* ZrRhBi (F-43m, No. 216): r²SCAN volume 22 Å³/atom
* V2S5 (P21/m, No. 11), +1% biaxial strain parallel to (001), zero out-of-plane strain: TPSSh calculated band gap 0.4 eV
* AuCuIn4 (P4/mmm): PBEsol (remark: without LO-TO splitting) highest zone-center phonon 165 cm-1
* Cu2HgSiSeS2Te (Cm), -1.5% uniaxial strain along [100], other dimensions held: r²SCAN lowest optical phonon at the zone centre (negative if imaginary) 18.86 cm⁻¹
* W3S5Te (Cm): r2SCAN+D3(BJ) (remark: without LO-TO splitting) highest zone-center phonon 425 cm-1
* Zr3Ag2PdAl3 (P-62m, No. 189): PBEsol density of states within about 0.2 eV of the Fermi level 0.522 states/eV per atom, shear modulus (Hill average) 61.80 GPa, Young's modulus (Hill average) 160.4 GPa, elastic constant C11 198.7 GPa, elastic constant C12 86.71 GPa, elastic constant C13 108.1 GPa
* In4GaP4Bi (Imm2, No. 44): optB88-vdW volume 28 Å³/atom
* NaCs4NBr2 (R-3m, No. 166): PBEsol formation energy -0.6 eV/atom